Simulation summary

When the band of the skeletal bend at C bonded to two C, N and two W (mixed with the skeletal bend at W bonded to N and 10 W; the 2nd highest in wavenumber of 3 such; one mode per cell) at the reacting site after the step aniline → NHPh* + H* (aniline dissociates at a bond to H) on uncovered (110) face of tungsten (1.1 nm² cell) is calculated with r2SCAN+rVV10 (remark: the product may have lower forms), the assigned motion's contribution to the vibrational band is 31 %.
We ran r2SCAN on the 13 O atoms (those within 4 Å of the defect) at interstitial H (charge -1; as H on metal; nearest metals Zn at 1.7 Å, In at 1.8 Å, In at 2.6 Å, In at 3.3 Å and Ga at 3.7 Å) in In-Ga-Zn oxide (amorphous, 3:2:1 metal atomic ratio) (remark: not checked against measurements; a learned potential made the glass; usually not the lowest form at this charge; without the cell's charged background, about 0.2 eV higher per unit of positive charge) and found that its average initial-state O 1s core-level binding energy shift relative to the same atoms in the defect-free structure is -0.13 eV.
We ran r2SCAN+rVV10//rev-vdW-DF2 on the reaction Ti(N(CH3)2)2Cl2* → Ti(N(CH3)2)2Cl* + Cl* on Si-terminated C54-TiSi2(111) precovered with 5.1 I per nm² (1.36 nm² cell) (remark: the same calculation in rev-vdW-DF2 missed its lab check on clean surfaces' barriers; the barrier may be too high, as the path starts above the reactants' lowest state; the layer rearranges into a higher form than its reference, and a lower one may exist) and found that its barrier height from the adsorbed reactant to the transition state is 0.39 eV.
We ran rev-vdW-DF2//r2SCAN+rVV10 on the reaction O-SiMe3* + Zr(NMe2)4 → O-Zr(NMe2)3* + SiMe3(NMe2) (inhibitor's displacement; following O-H* + SiMe3(NMe2) → O-SiMe3* + HNMe2; the grafted Si is bonded to one O of the surface) on OH-terminated α-cristobalite SiO<sub>2</sub>(101), 4.9 single SiOH/nm² (1.63 nm² cell) (remark: not checked against measurements; includes a rearrangement after desorption; other bonds change too) and found that its E<sub>des</sub> (product) is -0.65 eV.
We ran r2SCAN+rVV10//rev-vdW-DF2 on Nb(CH<sub>3</sub>)<sub>3</sub>Cl<sub>2</sub>_ad → Nb(CH<sub>3</sub>)<sub>2</sub>Cl<sub>2</sub>_ad + CH<sub>3</sub>_ad on I-precovered NbSi<sub>2</sub>(10-12) (Si-term., 5.2 I_ad/nm²) (1.53 nm² cell) (remark: the same calculation in rev-vdW-DF2 missed its lab check on clean surfaces' barriers; the layer rearranges into a higher form than its reference, and a lower one may exist; it binds differently on the clean surface) and found that its TS energy shift, covered minus clean surface, gas-referenced is 3.25 eV.
When gaseous BOBr (name: bromooxoboron) is calculated with binary-encounter-Bethe (BEB) theory on G0W0 levels//ωB97X-D3(BJ) (remark: not checked against measurements), the electron-impact ionisation rate coefficient for Maxwellian electrons at kT = 2 eV is 7.1e-17 m³/s, the electron-impact ionisation rate coefficient for Maxwellian electrons at kT = 3 eV is 8.3e-16 m³/s, the electron-impact ionisation rate coefficient for Maxwellian electrons at kT = 5 eV is 6.8e-15 m³/s and the electron-impact ionisation rate coefficient for Maxwellian electrons at kT = 10 eV is 4.1e-14 m³/s.
We ran r2SCAN on HSE06 geometries on a sulfur dopant on a nitrogen site next to an aluminum-site vacancy (SN–VAl) in aluminium nitride (AlN) (charge 0, spin 1, about Cs symmetry, nucleus: N with 4 Al at 1.89 to 1.90 Å, 2.9 Å from the atom with the most spin, mean of 2 alike, the lower in isotropic coupling's size of 2 such) and found that its C<sub>Q</sub>(¹⁴N) is -0.05 MHz and its integrated spin magnetization in the atom's Voronoi volume is 0.034 electrons.
When tetragonal (P42/nmc) HfO2 with Mg on 6.25% of the cation sites and compensating vacancies on 3.12% of the O sites (clamped to the polar phase's (111) plane at 0% biaxial strain, in its own lowest orientation, one quasi-random Hf30Mg2O62 cell) is calculated with PBEsol (remark: the same calculation in r2SCAN+rVV10 missed its lab check; the tetragonal cell is distorted, and is tetragonal only on average), the total energy difference with respect to the Pca2_1 ferroelectric film is 15.3 meV per formula unit.
We ran binary-encounter-Bethe (BEB) theory on G0W0 levels//ωB97X-D3(BJ) on gaseous GaCl3(thf) (name: trichloro(tetrahydrofuran)gallium) (remark: not checked against measurements) and found that its total cross section for ionization by electron impact at 12 eV is 0.376 Å², its total cross section for ionization by electron impact at 15 eV is 3.14 Å², its total cross section for ionization by electron impact at 20 eV is 8.61 Å², its total cross section for ionization by electron impact at 30 eV is 16.5 Å², its total cross section for ionization by electron impact at 50 eV is 23.0 Å² and its total cross section for ionization by electron impact at 70 eV is 24.4 Å².
When a substitutional gallium atom next to a substitutional platinum atom (GaSi–PtSi) in elemental silicon (Si) (charge -1, atom: Ga with 3 Si at 2.39 to 2.41 Å and 1 Pt at 2.49 Å, part of the defect) is calculated with r2SCAN ΔSCF (remark: such values missed their lab check, which had only other elements; the ground state's spin is unsure; one k-point can split like atoms by about 0.3 eV; less sure, as charge may have moved towards the hole), the Ga 2p core-level binding energy shift relative to substitutional Ga on the Si site in charge state -1 is 0.35 eV and the core-hole screening contribution to the Ga 2p binding-energy shift with respect to substitutional Ga_Si with charge -1 is 0.06 eV.
We ran ωB97M-V/SMD//B3LYP-D4 on the aqueous cleavage of the Ge-Ge bond of GeH(GeH3)(OH)-GeH3 (a cluster model of germanium) by water (helped by H3PO4) (3 further explicit waters, etchant at 1 mol/L, direct path with no adduct) (remark: this method missed its lab check) and found that its electronic energy change on forming the reactant complex from the isolated reactants is -42.8 kJ/mol, its electronic energy of the first transition state relative to the separated reactants (Ge-O forms, Ge-Ge breaks and H transfer) is 95.1 kJ/mol, its intermediate's electronic energy (after bond scission and attachment of a new group to the center) referenced to the reactants at infinite separation is 83.9 kJ/mol, its electronic energy of TS2 (H transfer) relative to the separated reactants is 86.5 kJ/mol and its electronic energy change from the isolated reactants to the product complex is -33.2 kJ/mol.
We ran r2SCAN on a substitutional gallium atom next to fluorine at an interstitial site (Ga<sub>Ge</sub>–F<sub>i</sub>) in germanium (Ge) (at the measured lattice, charge 0, atom: F with 1 Ge at 1.86 Å and 1 Ga at 1.93 Å, part of the defect) and found that its ground-state partial charge on fluorine from Bader analysis is -0.78 e.
We ran RPBE ΔSCF on r2SCAN+rVV10 geometries on a C atom (bonded to 2 H, N and C; C-N 1.40 Å, C-C 1.52 Å; one of 3 alike) of intact adsorbed Hf(NEt2)4 on (2×2)-O_hcp/Ru(0001) at θ_O = 0.25 (coverage 0.57 per nm²) (remark: its lab check passed, but had no case like this) and found that its C 1s core-level binding energy relative to E<sub>F</sub> (calibrated against one experimental peak) is 285.12 eV.
When the band of the symmetric C-H stretch of CH2 bonded to C and Ru (2 modes per cell) at the reacting site after the step Ru(dmbd)(CO)3 → Ru(dmbd)(CO)2* + CO (dmbd = 2,3-dimethylbutadiene) on β-phase Si<sub>3</sub>N<sub>4</sub> (0001) surface with areal densities of 6.0 NH<sub>2</sub>/nm² and 6.0 NH/nm² (1.5 nm² cell) is calculated with r2SCAN+rVV10 (remark: not checked against measurements; the product may have lower forms), the infrared intensity per cell for polarization perpendicular to the surface is 22 km/mol.
We ran PBEsol ΔSCF on r2SCAN+rVV10 geometries on a C atom (bonded to O and 2 C) of intact adsorbed acetylacetone (enol) on bare amorphous Al2O3 (coverage 0.90 per nm²) (remark: one small patch, and a learned potential made the glass; at best metastable, as a reacted form is lower) and found that its C 1s BE (vs. E<sub>vac</sub> of the adsorbate-free surface, one-point calibration to experiment) is 292.20 eV.
We ran r2SCAN+rVV10 on rev-vdW-DF2 geometries on an ordered monolayer of the carboxylic acid C8H8O2 (R-COOH → RCOO* + ½ H2, R = benzyl) on clean Ir(111) single-crystal surface (4.49 molecules per nm², 2 per cell) (remark: not checked against measurements; a thicker slab probably binds a little more strongly) and found that its SAM formation energy per molecule vs the unfunctionalized surface and gas-phase precursor (negative if exothermic) is -1.37 eV.